Calculated properties

Task: estimate the r²SCAN+rVV10 result for a Cl atom (bonded to 2 Ti of the surface) of the adsorbed product of the step MoO2Cl* → MoO2* + Cl* (earlier: MoO2Cl2 dissociates at its bond to Cl) on bare, unpassivated (101) surface of the anatase polymorph of TiO2 (coverage 0.86 per nm²) (remark: the product may have lower forms).
Answer: d_min(Cl_ads–Ti_surf) 2.43 Å, longest Cl–Ti(surf) bond length 2.44 Å and height relative to the topmost heavy atom of the surface before adsorption 0.6 Å

Task: estimate the r²SCAN+rVV10 result for an anatase cell of 8 TiO2 units with 1 Pb and 2 Ta occupying Ti positions (lowest arrangement found, stress-free, space group P2) (remark: not checked against measurements).
Answer: average bond length at the Ti sites 1.917 Å, shortest Ti–ligand distance 1.746 Å, ECoN(Ti) 5.3, maximum displacement d_max of Ti from its ideal site 0.29 Å, average bond length at the Ta sites 1.972 Å and shortest Ta–ligand distance 1.896 Å

Q: What does rev-vdW-DF2//r²SCAN+rVV10 give for the reaction MoO2Cl2 → MoO2Cl* + Cl* at a full inhibitor layer of butylphosphonic acid (bound by BuPO3H2 → PC4H10O3* + ½ H2; 5.9 per nm²), less one molecule per cell, on clean (110) surface of molybdenum (1.54 nm² cell) (remark: not checked against measurements; its electronic state is in doubt; other bonds change too; the reference layer relaxed to a lower form)?
A: The reaction energy from the separated reactants to the adsorbed products is -0.83 eV.

Q: What does HSE06 on r²SCAN geometries give for a Ga atom (bonded to 4 O; 3.19 Å from the defect) at an O vacancy holding one H (charge -1; as H on metal; the missing O was bonded to 2 In and 1 Zn; nearest metals Zn at 1.8 Å, In at 2.3 Å, In at 2.3 Å, Ga at 3.2 Å and Ga at 3.7 Å) in amorphous InGaZnO4 with a low mass density of 4.75 g cm⁻³ (remark: such values missed their lab check; a learned potential made the glass; metals trap two of the electrons, and in HSE06 such forms are almost never as stable as charge +1)?
A: The nuclear quadrupole coupling constant C_Q of ⁷¹Ga is -18.2 MHz.

Task: estimate the r2SCAN result for the Pt–vacancy pair in fcc Rh (in the lowest form on its migration path) (remark: a rival form or path lies close; the same calculation in PBEsol missed its lab check).
Answer: lowest principal elastic dipole moment (positive sign: defect expands the lattice) -6.2 eV, second-largest principal component of the elastic dipole tensor (positive if the defect expands the lattice) -6.2 eV and elastic dipole tensor, max. principal value (> 0 for expansion) -6.0 eV

Q: What does r2SCAN give for a Ga atom (bonded to 4 O at 1.76 to 1.91 Å) in Ga2O3 in the amorphous phase (defect-free, quenched sample 3) (remark: such values missed their lab check; a learned potential made the glass)?
A: The nuclear quadrupole coupling constant C_Q of ⁷¹Ga is 20.2 MHz and the quadrupolar asymmetry is 0.88.

Q: What does binary-encounter-Bethe (BEB) theory on Hartree-Fock orbitals with an ωB97M-V threshold give for gaseous CHBr3 (name: tribromomethane) (remark: not checked against measurements)?
A: The σ_max (total electron-impact ionization) is 13.6 Å² and the electron energy at the ionization cross section maximum is 65 eV.

Q: What does RPBE//r²SCAN+rVV10 give for the etch step *AlCl + *Cl → AlCl2(g) (the Al is an adatom, and takes Cl from the terrace) on RuAl(110) bearing 1.0 Cl per nm² on the terrace (1.00 nm² cell) (remark: not checked against measurements; its electronic state is in doubt; r2SCAN+rVV10's magnetism here may be an artefact)?
A: The surface reaction energy before product desorption is 0.12 eV.